DFT results

B3LYP-D4/C-PCM predicts that intermediate IM2 in the attack of H3PO4 on HfF3-OHf(OH)3 (a molecular model of HfO2) leading to Hf–O cleavage in water (3 further explicit waters, etchant at 1 mol/L, a path on which the metal first binds the new group; at this point: with the bond whole and a new group other than water on the metal) has a Hf-O distance (bond to the leaving group) of 2.171 Å. B3LYP-D4/C-PCM gives the second intermediate in the aqueous cleavage of the Hf-O bond of Hf(OSiH3)2(OH)-OSiH3 (a cluster model of a silicate of Hf) by F⁻ (3 further explicit waters, etchant at 1 mol/L, a path on which the metal first binds the new group; at this point: with the bond whole and a new group other than water on the metal) a Hf-O distance (bond to the leaving group) of 2.327 Å, a Hf-F distance (new bond) of 2.039 Å and an angle between the new bond and the bond to the leaving group of 83 degrees. ωB97X-D3(BJ) predicts that the gas-phase formation of Hf(OH)4 and HCl from Hf(OH)3Cl and H2O by protonolysis has a Hf-O distance (new bond in the first product) of 1.93 Å, a Hf-O Mayer bond order (new bond in the first product) of 0.99, a Hirshfeld charge on the Hf in the first product of 0.88 e, a H-Cl distance (new bond in the second product) of 1.28 Å and a H-Cl Mayer bond order (new bond in the second product) of 0.99. B3LYP-D4/C-PCM predicts that the intermediate in the aqueous cleavage of the Hf-O bond of HfF3-OHf(OH)3 (a cluster model of HfO2) by HF with H3O⁺ (3 further explicit waters, etchant at 1 mol/L, its parts already together, a path on which the metal first binds the new group; at this point: with the bond whole and a new group other than water on the metal) has a Hf-O distance (bond to the leaving group) of 2.177 Å. ωB97X-D3(BJ) gives the reactant complex of the gas-phase reaction Hf(CH3O)(MeCp)2(CH3) + cyclo[OSiH2OSiH2OSiH2] → Hf(OSiH2OSiH2OSiH2OCH3)(MeCp)2(CH3) (singlet; second reactant: a molecular model of a siloxane ring of three Si; surface modeled: silica) a Hf-O distance (bond that the reaction breaks) of 2.16 Å, a Hf-O Mayer bond order (bond that the reaction breaks) of 0.47, a Si-O distance (bond that the reaction breaks) of 1.73 Å, a Si-O Mayer bond order (bond that the reaction breaks) of 0.80, a Hf-O distance (bond that the reaction forms) of 2.39 Å and a Hf-O Mayer bond order (bond that the reaction forms) of 0.23. ωB97X-D3(BJ) gives gas-phase Hf(N(CH3)2)4 + CH3OH → Hf(N(CH3)2)3(CH3O) + HN(CH3)2 a Hf-O distance (new bond in the first product) of 1.95 Å, a Hf-O Mayer bond order (new bond in the first product) of 1.00, a Hirshfeld charge on the Hf in the first product of 0.73 e, a H-N distance (new bond in the second product) of 1.01 Å and a H-N Mayer bond order (new bond in the second product) of 0.98. B3LYP-D4/C-PCM gives the aqueous-phase TS2 for Hf-O bond dissociation of the Hf silicate cluster HfF3-OSi(OH)3 by HCl (3 further explicit waters, etchant at 1 mol/L, its parts already together, a path on which the metal first binds the new group; at this point: H transfer) a Hf-O distance (bond to the leaving group) of 2.175 Å and a magnitude of the imaginary frequency of 416 cm-1. ωB97X-D3(BJ) predicts that the product complex of the gas-phase reaction Hf(CH3O)(MeCp)2(CH3) + HOSiH2OSiH2OH → Hf(OSiH2OSiH2OH)(MeCp)2(CH3) + CH3OH (singlet; path: proton relay through the neighboring OH; second reactant: a molecular model of a pair of neighbouring silanols; surface modeled: silica) has a Hf-O distance (bond that the reaction forms) of 2.02 Å, a Hf-O Mayer bond order (bond that the reaction forms) of 0.72, a H-O distance (shorter bond that the reaction forms) of 0.97 Å, a H-O Mayer bond order (shorter bond that the reaction forms) of 0.94, a H-O distance (longer bond that the reaction forms) of 0.98 Å and a H-O Mayer bond order (longer bond that the reaction forms) of 0.87.